DFT results

## Si dangling bond (backed by two Si and one Ge) with N in place of the Si near the interface of SiO2 on Si0.5Ge0.5(001) strained to Si, 0.8 Å into the Si0.5Ge0.5 from interface 2
DFT-HSE06 results
remark: one site in one model
net spin magnetic moment in charge state -2: 0.00 μB
d(N–Si), shortest bond of the N atom, q = -2: 1.675 Å
IAO atomic charge of N for the defect in charge state -2: -1.09 e